First-principles data

LDA predicts that MnFeCo (112̄0) in P3m1 (3.6 Å film) (remark: doubtful) has a mean NN distance of 2.196 Å, a distance between the top and bottom atomic planes of the slab of 2.188 Å and a minimum atomic pair distance r_min of 2.116 Å. PBE predicts that Ti-site Ta (site 1 of 2) in Ti₄Co₄SbAs₃ in P4̄3m (1 in 8) has a substitutional energy of 1.56 eV. r²SCAN gives RuP (1 0 0) in Pnma (11.0 Å film) a near-Fermi-level density of states (DOS, window half-width ≈ 0.2 eV) of 0.666 states/eV per atom. PBEsol predicts that GeSb2Se4 in R-3m (under +1.5% of biaxial strain in the (0001) plane (on the ordered crystal's own axes)) has a near-Fermi-level density of states (DOS, window half-width ≈ 0.4 eV) of 0.404 states/eV per atom. PBEsol gives an isolated sheet of HfZrS₄ in C2/m (3 layers) an IP of 6.35 eV. PBEsol predicts that a (0001) surface slab of Ga₁₃C₂ (about 12 Å thick, with In for the outermost Ga) has a mean NN distance of 2.183 Å, a separation of the outermost nuclei along the surface normal of 11.18 Å and a substituent–host NN distance in the slab of 2.182 Å. SevenNet-0+D3(BJ) (machine-learned potential) gives Na₂Sr₆BiSbO₁₂ in R3̄ an E_f of -2.39 eV atom⁻¹. PBE+D3(BJ) gives a sheet of LiO4I in I41/a (4 layers) an IP of 8.45 eV. PBE predicts that Cd₄HgTe₅ in Imm2 has a lowest ω_opt(Γ) (< 0 if imaginary) of 22.02 cm^-1. rVV10 predicts that an isolated sheet of MnPSe₃ in C2/m (1 layer) (remark: not the ground state) has a cleavage energy E_cl of 0.33 J/m². PET-OMat-S+D3(BJ) (machine-learned potential) gives In₃Al₃As₂PBi₃ in Cm a mean atomic volume of 29.7 A^3/atom. PBE gives CuAu-I-type NiMn (1 1 0) (12.3 Å film) a magnetic moment of 2.18 μB/atom.